According to r2SCAN+rVV10, C16H14NPS2 [Pc] has an n-type DOS effective mass of 11 m0, an effective density of states in the conduction band at 300 K of 9.3e+20 cm⁻³, a ΔE to next CB of 0.00 eV, a hole effective mass of 25 m0, a mdh* of 12 m0 and an effective density of states at the valence band edge at 300 K of 1.1e+21 cm⁻³.
At the r2SCAN+rVV10 level, YInSnCl6 [P312] shows an n-type DOS effective mass of 3.6 m0, an effective density of states in the conduction band at 300 K of 1.7e+20 cm⁻³, a ΔE to next CB of 0.06 eV, a hole effective mass of 1.5 m0, a mdh* of 1.7 m0 and an effective density of states at the valence band edge at 300 K of 5.6e+19 cm⁻³.
At the r2SCAN level, Rb2CoPu3O12 [R-3m] shows an n-type DOS effective mass of 1.5 m0, an effective density of states in the conduction band at 300 K of 4.6e+19 cm⁻³, a spacing of the two lowest conduction bands in the spin channel of the CBM of 0.39 eV, an energy distance to the bottom of the conduction band of opposite spin of 0.44 eV, a hole effective mass of 14 m0 and a mdh* of 12 m0.
According to r2SCAN+rVV10, ScNaPo2 [R-3m] has an n-type DOS effective mass of 2.1 m0, an effective density of states in the conduction band at 300 K of 7.6e+19 cm⁻³, a ΔE to next CB of 0.96 eV, a hole effective mass of 0.34 m0, a mdh* of 0.80 m0 and an effective density of states at the valence band edge at 300 K of 1.8e+19 cm⁻³.
At the r2SCAN+rVV10 level, Pu2FrCl7 [Cmmm] shows an n-type DOS effective mass of 11 m0, an effective density of states in the conduction band at 300 K of 9.7e+20 cm⁻³, a spacing of the two lowest conduction bands in the spin channel of the CBM of 0.04 eV, a mdh* of 18 m0, an effective density of states at the valence band edge at 300 K of 1.9e+21 cm⁻³ and a splitting between the top valence band and the next same-spin band of 0.01 eV.
At the r2SCAN+U level, U2LiO6 [Pnn2] shows an n-type DOS effective mass of 35 m0, an effective density of states in the conduction band at 300 K of 5.2e+21 cm⁻³, a spacing of the two lowest conduction bands in the spin channel of the CBM of 0.00 eV, an energy distance to the bottom of the conduction band of opposite spin of 0.02 eV, a mdh* of 25 m0 and an effective density of states at the valence band edge at 300 K of 3.2e+21 cm⁻³.
According to r2SCAN+U, CoNa2TeO6 [Cc] has an n-type DOS effective mass of 14 m0, an effective density of states in the conduction band at 300 K of 1.3e+21 cm⁻³, a spacing of the two lowest conduction bands in the spin channel of the CBM of 0.00 eV, a hole effective mass of 26 m0, a mdh* of 17 m0 and an effective density of states at the valence band edge at 300 K of 1.7e+21 cm⁻³.
At the r2SCAN+rVV10 level, Mn2Ag14Te9 [P-1] shows an n-type DOS effective mass of 0.074 m0, an effective density of states in the conduction band at 300 K of 5e+17 cm⁻³, a spacing of the two lowest conduction bands in the spin channel of the CBM of 0.78 eV, a hole effective mass of 0.39 m0, a mdh* of 0.54 m0 and an effective density of states at the valence band edge at 300 K of 1e+19 cm⁻³.